Calculated properties

Task: estimate the r2SCAN meta-GGA result for ordered Sn$_{0.25}$Ge$_{0.75}$ [P3m1].
Answer: density of states within about 0.4 eV of the Fermi level 0.069 states/eV per atom